compound & system & method & remark & result \\
\hline
amorphous indium gallium zinc oxide with an atomic ratio of In:Ga:Zn = 3:1:1 & O atom (bonded to 1 In and 2 Ga; 3.02 Å from the defect) at an O vacancy (charge 0; the missing O was bonded to 3 In and 1 Zn; nearest metals In at 1.8 Å, In at 2.1 Å, Zn at 2.4 Å, In at 2.4 Å and Ga at 2.9 Å) & HSE06 on r2SCAN geometries & such values missed their lab check; a learned potential made the glass & nuclear quadrupole coupling constant C_Q of ¹⁷O 4.98 MHz \\
a-InGaO (In:Ga = 1:5) & O atom (bonded to 3 Ga; to 1 In and 3 Ga without the defect; 2.37 Å from the defect) at an O vacancy (charge +2; the missing O was bonded to 1 In and 2 Ga; nearest metals Ga at 1.7 Å, Ga at 2.3 Å, In at 2.5 Å, Ga at 3.0 Å and Ga at 3.2 Å) & LAK on r2SCAN geometries & such values missed their lab check; a learned potential made the glass & nuclear quadrupole coupling constant C_Q of ¹⁷O 5.40 MHz \\
amorphous indium gallium zinc oxide with an atomic ratio of In:Ga:Zn = 2:3:1 & O atom (bonded to 2 In and 1 Ga at 1.83 to 2.15 Å), pristine, quenched model 6 & HSE06 on r2SCAN geometries & such values missed their lab check; a learned potential made the glass & nuclear quadrupole coupling constant C_Q of ¹⁷O 5.74 MHz \\
amorphous In-Zn oxide (In:Zn = 1:2) & O atom (bonded to 4 In; 3.01 Å from the defect) at an O vacancy holding two H (charge 0; as two H on metals; the missing O was bonded to 2 In and 2 Zn; nearest metals Zn at 1.9 Å, In at 2.4 Å, Zn at 2.6 Å, In at 2.8 Å and Zn at 3.0 Å) & LAK on r2SCAN geometries & such values missed their lab check; a learned potential made the glass; the sign means little, as η is near 1 & nuclear quadrupole coupling constant C_Q of ¹⁷O 1.92 MHz \\
a-GaZnO (Ga:Zn = 2:1) & O atom (bonded to 3 Ga at 1.86 to 1.90 Å) (the higher in coupling of 2 such), pristine, quenched model 6 & HSE06 on r2SCAN geometries & such values missed their lab check; a learned potential made the glass & nuclear quadrupole coupling constant C_Q of ¹⁷O 6.51 MHz \\
amorphous In-Zn oxide (In:Zn = 1:3) & O atom (bonded to 1 In and 3 Zn; 2.87 Å from the defect) at an O vacancy with one H 3.4 Å away (charge -1; as H on metal; the missing O was bonded to 3 In and 1 Zn; the metals nearest to the vacant site are In at 1.7 Å, Zn at 2.0 Å, Zn at 2.2 Å, Zn at 2.7 Å and Zn at 3.0 Å) & DFT (r2SCAN) & such values missed their lab check; a learned potential made the glass; it may ionize in a larger cell; metals trap two of the electrons, and in HSE06 such forms are almost never as stable as charge +1 & nuclear quadrupole coupling constant C_Q of ¹⁷O 0.81 MHz; η (EFG) 0.52 \\
amorphous indium gallium zinc oxide with an atomic ratio of In:Ga:Zn = 5:1:3 & O atom (bonded to 2 In and 2 Zn; 3.07 Å from the defect) at an O vacancy (charge 0; the missing O was bonded to 2 In and 2 Zn; nearest metals Zn at 1.5 Å, In at 1.9 Å, In at 2.0 Å, Zn at 2.9 Å and Zn at 3.5 Å) & HSE06 on r2SCAN geometries & such values missed their lab check; a learned potential made the glass; the structure isn't a minimum in HSE06 & nuclear quadrupole coupling constant C_Q of ¹⁷O 4.62 MHz \\
amorphous InGaZnO4 (cooled at 3 K/ps) & O atom (bonded to 2 In and 2 Zn; 3.25 Å from the defect) at an O vacancy (charge +2; the missing O was bonded to 1 Ga and 2 Zn; nearest metals Zn at 2.1 Å, Ga at 2.1 Å, Zn at 2.9 Å, In at 2.9 Å and Ga at 3.1 Å) & DFT (r2SCAN) & such values missed their lab check; a learned potential made the glass; includes a lasting rearrangement of the glass & nuclear quadrupole coupling constant C_Q of ¹⁷O 2.80 MHz; η (EFG) 0.77 \\